Simulation summary

substrate-free HfO2 film with a thickness of 8 cation layers, cut parallel to the (011) plane of the polar Pca21 crystal, polar axis along c, 3 O replaced by NH on each surface per 37 Å² cell | r²SCAN+rVV10 (remark: not checked against measurements) | deviation of the cation interplanar spacing d_1,2 from its bulk value (planes indexed from the surface with positive polarization charge) -15.6 % | deviation of the cation interplanar spacing d_2,3 from its bulk value (planes indexed from the surface with positive polarization charge) 4.7 % | deviation of the cation interplanar spacing d_3,4 from its bulk value (planes indexed from the surface with positive polarization charge) 7.1 % | deviation of the cation interplanar spacing d_4,5 from its bulk value (planes indexed from the surface with positive polarization charge) -3.9 % | deviation of the cation interplanar spacing d_5,6 from its bulk value (planes indexed from the surface with positive polarization charge) -0.3 % | deviation of the cation interplanar spacing d_6,7 from its bulk value (planes indexed from the surface with positive polarization charge) 4.8 %
vacuum-separated ZrO2 (112) slab containing 8 cation planes and constructed from the tetragonal structure (space group P42/nmc), H2O adsorbed on both surfaces at 1 per 37 Å² each, indexed to lattice parameters 3.6, 3.6 and 5.2 Å | r²SCAN+rVV10 (remark: not checked against measurements; it may have no barrier to the lower form; only metastable) | interlayer relaxation between cation layers 1 and 2 relative to the bulk (numbered from the surface, averaged over both faces) -7.8 % | interlayer relaxation between cation layers 2 and 3 relative to the bulk (numbered from the surface, averaged over both faces) 3.8 % | interlayer relaxation between cation layers 3 and 4 relative to the bulk (numbered from the surface, averaged over both faces) 0.3 % | interlayer relaxation between cation layers 4 and 5 relative to the bulk (numbered from the surface, averaged over both faces) -0.8 %